Computed values

Mg5Hg3 [P63/mcm] by r²SCAN → Bader volume averaged over Mg sites 8.0 Å^3, Bader volume averaged over Hg sites 44.2 Å^3